Computed values

Compound	Symmetry	System	Method	Remark	Isotropic ⁹¹Zr HFCC [MHz]
monoclinic O2Zr	P21/c, #14	defect pair of an O self-interstitial and a Ti substitutional on Zr, charge -1, spin 1/2, about C1 symmetry, nucleus: Zr with 8 O at 2.07 to 2.36 Å, 2.2 Å from the atom with the most spin	hybrid DFT (HSE06)	this charge is never the stable one; the isotropic part is numerically unsure by about 3 MHz; the isotropic part lacks core polarization	12.1